Calculated properties

At the optB86b-vdW level, the neutral point defect V(Zr) in rocksalt ZrC (32-atom cell) shows a mean density of states in a window of roughly ±0.4 eV centred on EF of 0.270 states/eV per atom. According to r2SCAN+rVV10, orthorhombic Co2Ni3Al5 (space group Cmmm, no. 65) has a mean density of states in a window of roughly ±0.4 eV centred on EF of 0.473 states/eV per atom. As measured, Co (Fm-3m) has a mean surface energy of 2.282 J/m² (high temperature, near melting point). According to SevenNet-l3i5 (machine-learned potential), a (111) slab of face-centered cubic Co (8.1 Å film) has a surface energy per unit area of 1.89 J/m^2. At the r2SCAN level, a (110) slab of cubic CaMgGe (space group F-43m, no. 216) (4.8 Å film) shows an electron affinity of 2.49 eV. According to r2SCAN+rVV10, hexagonal La2ScFeO6 (space group P-6m2, no. 187) (remark: not the ground state; doubtful: it includes the strain energy of another functional's geometry) has a heat of formation of -3.21 eV per atom. At the PBEsol level, the point defect N(C) in rhombohedral PbGeCSi (space group R3m, no. 160) (14.3% N) shows a mean density of states in a window of roughly ±0.4 eV centred on EF of 0.152 states/eV per atom. At the PET-MAD-S 1.6 (machine-learned potential) level, a (100) slab of ThCr2Si2-type BaCu2S2 (7.7 Å film) shows a surface energy per unit area of 0.76 J/m^2. At the PBEsol level, a (11-20) slab of trigonal Pb3SSeTe (space group P3m1, no. 156) (8.7 Å film) shows an electron affinity of 3.70 eV. At the PBE level, a (100) slab of orthorhombic Ru2NiSi6 (space group Immm, no. 71) (3.9 Å film) shows a surface energy per unit area of 1.21 J/m^2. At the r2SCAN level, VZrCN (space group P3m1) shows a mean density of states in a window of roughly ±0.4 eV centred on EF of 0.453 states/eV per atom, a spin polarization near EF of 8.24 % and a max. atomic spin moment ms of 0.553 μB. According to r2SCAN, the point defect P(S) (next to 3 Sn) in rhombohedral ZrSn3S8 (space group R-3m, no. 166) (1 in 16) has a lattice constant a of 7.458 Å, a lattice parameter c of 18.03 Å, an average of the 3 shortest interatomic distances from the doping site of 2.568 Å and an atomic volume change ΔΩ/Ω0 of 1.300 %. At the LDA level, a (010) slab of orthorhombic CrFeTe2 (space group Imm2, no. 44) (11.4 Å film) (remark: doubtful: it includes the strain energy of another functional's geometry) shows a surface energy per unit area of 1.08 J/m^2. According to PBEsol, a (110) slab of monoclinic WMoN (space group P2/m, no. 10) (9.9 Å film) has a mean density of states in a window of roughly ±0.2 eV centred on EF of 0.597 states/eV per atom. According to PET-MAD-S 1.6 (machine-learned potential), a (11-20) slab of hexagonal TaWN2 (space group P-6m2, no. 187) (5.8 Å film) has a surface energy per unit area of 2.37 J/m^2. At the HSE06 level, trigonal Pb2Sb3AsO12 (space group P312, no. 149) shows a calculated bandgap of 3.17 eV. According to PBEsol, the point defect Bi(Sn) in trigonal ordered Si0.5Ge0.375Sn0.125 (space group P3m1, no. 156) (1 in 4) has a substitution energy E_sub of 0.85 eV. At the r2SCAN+rVV10 level, Ti2CN (space group R-3m) shows a mean density of states in a window of roughly ±0.4 eV centred on EF of 0.319 states/eV per atom. At the HSE06+D3(BJ)-ATM level, a (10-10) slab of trigonal In6P3SbAs2 (space group P31m, no. 157) (19.2 Å film) shows an electron affinity of 3.95 eV. At the PET-MAD-S 1.6+D3(BJ) (machine-learned potential) level, monoclinic ZrSnS4 (space group P2/m, no. 10) (remark: without LO-TO splitting) shows a highest-frequency Γ mode without LO–TO splitting of 346 cm^-1. According to LDA, a 2D sheet of trigonal PtS2 (space group P-3m1, no. 164) (2 layers) has an ionization potential (IP) of 5.71 eV. According to PET-OMAD-S (machine-learned potential), SnGe2SeTe2 (space group P3m1) (remark: without LO-TO splitting) has a highest-frequency Γ mode without LO–TO splitting of 173 cm^-1. According to r2SCAN, the point defect Hf(La) in monoclinic LaLuF6 (space group P2/m, no. 10) (1 in 4) has a net spin magnetisation per cell of 1 μB. According to rev-vdW-DF2, a 2D sheet of tetragonal Fe2PCl (space group P4mm, no. 99) (3 layers) has a mean density of states in a window of roughly ±0.2 eV centred on EF of 0.675 states/eV per atom, a spin polarization near EF of -21.20 % and a max. atomic spin moment ms of 2.161 μB. At the PBEsol level, a (101) slab of MoCo (about 8 Å thick ({111} on the underlying cubic axes), with Ir for the outermost Co) shows a mean density of states in a window of roughly ±0.2 eV centred on EF of 1.030 states/eV per atom. According to PW91, a (11-20) slab of rhombohedral In2NAs (space group R3m, no. 160) (3.9 Å film) has an ionization potential (IP) of 5.21 eV. At the PBE level, Al substituting for Sn in Sn3SiGe4 (space group P-43m) (1 in 12) shows a substitution energy E_sub of 0.01 eV. According to PBEsol, a (11-20) slab of Bh-ordered CoPt (6.7 Å film) has a mean density of states in a window of roughly ±0.2 eV centred on EF of 1.379 states/eV per atom, a spin polarization near EF of -71.03 % and a max. atomic spin moment ms of 1.983 μB. According to r2SCAN, a (001) slab of CrB-type WB (7.8 Å film) has an electron work function of 4.56 eV. At the r2SCAN level, Bi substituting for Mg in Mg3ZnO4 (space group Pm-3m) (8.33% Bi) shows a calculated max. energy gap near EF of 2.640 eV and a calculated E_LUMO − E_HOMO of 0.000 eV. According to PBEsol+D3(BJ), a (110) slab of cubic AuAlGa (space group F-43m, no. 216) (8.5 Å film) has a mean density of states in a window of roughly ±0.2 eV centred on EF of 0.446 states/eV per atom. According to HSE06@PBE, a (11-20) slab of rhombohedral ordered Cd0.5Hg0.5S (space group R3m, no. 160) (6.2 Å film) has a calculated smallest direct gap of 2.154 eV. According to HSE06@PBE, a 2D sheet of Sb2Te3 has a calculated bandgap of 1.15 eV.